Computed values

aluminum nitride in No. 186, (10-11) facet, wurtzite structure, slab thickness 18.9 Å, relaxed in a (1×1) cell, cut at an interplanar gap of 0.39 Å, both terminations Al, for the N 1.11 Å down from the outermost atom on one side; r2SCAN meta-GGA (remark: may depend on the slab's thickness); vertical shift from the bulk lattice site (positive towards the vacuum) 0.02 angstrom; lateral atomic relaxation from the bulk-truncated position 0.08 angstrom; QTAIM atomic charge -2.40 e; shortest nitrogen-aluminum distance 1.852 angstrom; site-resolved magnetic moment 0.02 Bohr magnetons
ruthenium aluminide in No. 221, kink in a step parallel to the [1-11] direction on the (110) facet, unreconstructed stepped (10 7 -2) surface, kink–kink distance 12.0 Å, terrace width 8.9 Å, kink enriched in aluminum by 0.5 atoms with respect to bulk and terrace stoichiometry, mean of the Al atoms having 12 neighbours inside 3.09 Å; DFT (PBEsol); outward displacement from the bulk position normal to the vicinal surface 0.01 angstrom; mean signed deviation of bond lengths from their bulk values -0.2 %
hafnium disilicide in No. 63, (110) facet, C49 structure, axes c < a < b, 17.7 Å slab, relaxed in the 1×1 cell, cut between atomic planes 0.70 Å apart, with Si outermost on both sides, on one of the slab's two faces, for the Si atom 1.45 Å below the outermost atom; r2SCAN meta-GGA (remark: r2SCAN probably overstates the clean faces' magnetism; may depend on the slab's thickness; the slab may have begun to change phase, so it may depend on the thickness); vertical shift from the bulk lattice site (positive towards the vacuum) -0.04 angstrom; lateral atomic relaxation from the bulk-truncated position 0.02 angstrom; QTAIM atomic charge -0.58 e; nearest-neighbor Si-Si distance 2.366 angstrom; site-resolved magnetic moment 0.00 Bohr magnetons
platinum in No. 225, surface step with line direction [011] on the (100) plane, Pt atom coordinated by 10 atoms within 3.32 Å, non-reconstructed (11 -1 1) vicinal with single-height steps separating terraces of width 15.2 Å; DFT (PBEsol); outward displacement from the bulk position normal to the vicinal surface 0.19 angstrom; mean signed deviation of bond lengths from their bulk values 0.7 %; centre of gravity of the occupied d states referenced to the Fermi energy -2.86 eV
TiN in Fm-3m, open step along [11-2] on the Ti-ended (111) surface, unreconstructed, one layer high, from the vicinal (375) surface with terraces 7.4 Å wide, second lowest-energy edge termination in PBEsol at midway chemical potentials, whose least coordinated atom is Ti with 2 neighbours, stoichiometric, for the Ti atom with 4 neighbours within 2.53 Å; DFT (PBEsol); outward displacement from the bulk position normal to the vicinal surface -0.12 angstrom; mean signed deviation of bond lengths from their bulk values -2.5 %; centre of gravity of the occupied d states referenced to the Fermi energy -2.90 eV